Calculated properties

Task: estimate the r²SCAN+rVV10 result for C5H4CdN10 [P-1].
Answer: number of electrons in occupied 4d states per Cd atom 10, centre of gravity of the occupied Cd 4d states with respect to the top of the valence band -7.08 eV, number of electrons in occupied 2p states per C atom 2.4, centre of gravity of the occupied C 2p states with respect to the top of the valence band -5.74 eV, number of electrons in occupied 2p states per N atom 3.3 and centre of gravity of the occupied N 2p states with respect to the top of the valence band -4.62 eV